Within r²SCAN+U, NiTi13Sn2O32 (space group Immm) is found to have an atomic volume of 10.6 Å^3/atom.
Within r2SCAN, PdCu3Zn2 (space group C2/m) is found to have a bulk modulus K of 150 GPa.
Within r2SCAN, Ba2Pt (space group P42/mnm) is found to have an atomic volume of 43.7 Å^3/atom.
Within r2SCAN, the (102) surface of Be2BPN4 (space group I-42m) is found to have an ionization energy of 5.68 eV.
Within r²SCAN+U, Zn11Fe6Ti6O32 (space group R-3m) is found to have a computed bandgap of 2.22 eV.
NaCl-type PmN was studied in r2SCAN (remark: 4f levels left out), where its computed bandgap equals 0.19 eV.
Within r²SCAN+rVV10, against HSE06's band edges, a H interstitial (H_i) in CuHgBe2GaTe5 (space group P21) is found to have a depth of the defect's deepest level from the nearer band edge of 0.48 eV, a defect donor level below the conduction band edge of 1.08 eV, an acceptor ionisation energy (E_A − E_V) of 0.48 eV and an E_f(H_i⁺, E_F = E_VBM) of 1.49 eV.
a (10-2)-oriented Na13Ta3W2Se20 surface (space group Cc) was studied in r²SCAN+rVV10 (remark: perhaps lowered by a distortion), where its surface energy equals 0.28 J/m2.